Computed values

According to PET-OMat-S (machine-learned potential), a neutral Re vacancy in a sheet of MoReS4 (36-atom simulation cell, with respect to the elemental phases) has a formation energy of 2.68 eV.
According to DFT-r2SCAN, SnWO5 (Pm) has a mean distance from Sn to its 6 nearest neighbours of 2.066 Å.
According to DFT-PBEsol, a neutral Al vacancy (site 2 of 2) in defect chalcopyrite CdAl2S4 (periodic cell with 35 atoms) has a net spin moment of the cell of 3 μB and a largest spin moment on one atom of 0.353 μB.
According to PBE+D3(BJ), a Si substitutional on In (next to 1 In and 3 Se) in In2SeS (P-6m2) (6.25% Si doping, +0.8% biaxial strain in the (0001) plane) has a lattice constant a of 3.976 Å, a lattice constant c of 16.20 Å, a mean distance from the doped site to its 4 nearest neighbours of 2.442 Å and a change in volume per atom of -0.769 %.
According to SevenNet-0 (machine-learned potential), a neutral O vacancy (next to 2 Hf) in HfZrO4 (P-4m2) (24-atom cell, from the pure elements) has a formation energy of 6.48 eV.
According to DFT (LDA), the (11-20) surface of KTiPBr (R3m) (7.5 Å film) (remark: doubtful: the cells may differ in a second way, such as a distortion that only some of them made, so their differences needn't come from the stated change) has a largest spin moment on one atom of 0.000 μB.
According to DFT-r2SCAN, a Mo substitutional on In in corundum-type In2O3 (R-3c) (on 1 of 16 sublattice sites) has a lattice constant a of 5.505 Å, a lattice constant c of 14.54 Å, a mean distance from the doped site to its 6 nearest neighbours of 2.135 Å and a change in volume per atom of -0.302 %.
At the DFT (LDA) level, a neutral N vacancy (next to 3 Ga and 1 In) in InGaN2 (P3m1) (36-atom simulation cell, with respect to the elemental phases) shows a formation energy of 3.09 eV.
According to MACE-MPA-0+D3(BJ) (machine-learned potential), an ultrathin sheet of In4Se3S (Cm) (1 ML) has a cleavage energy of 0.29 J/m2.
At the BLYP level, a neutral Si vacancy in fluorite-type CoSi2 (Fm-3m) (24-atom cell, Si-rich) (remark: doubtful: it includes the strain energy of another functional's geometry) shows a formation energy of 1.17 eV.
According to DFT-PBE, HfN (P6_3/mmc) (remark: doubtful) has a mean Fermi velocity of 5.164 10⁵ m/s.
According to DFT (LDA), a neutral Sn-on-Pb antisite in SnPbSSe (R3m) (28-atom cell, from the pure elements) (remark: doubtful: it includes the strain energy of another functional's geometry) has a formation energy of 0.23 eV.
According to EAM (force field), the W2Mo (10-10) surface (P-3m1) (thickness t = 3.8 Å) has a surface energy of 3.02 J/m2.
In the lab, SiO2 (amorphous) shows an electron affinity of 0.9 eV (298 K). At the LAK level, the (100) surface of SiO2 (Pna21) (10.3 Å film) shows an electron affinity of 4.62 eV.
According to DFT-PBEsol, the NbZrN2 (11-20) surface (P-6m2) (thickness t = 7.6 Å) has a mean distance to the nearest neighbour of 2.116 Å, a distance between the film's outermost nuclei of 6.115 Å and a shortest distance between two atoms of 2.015 Å.
At the PET-OMAD-S+D3(BJ) (machine-learned potential) level, W2S3Te (Pmn21) shows a lowest optical phonon at the zone centre (negative if imaginary) of 30.62 cm⁻¹.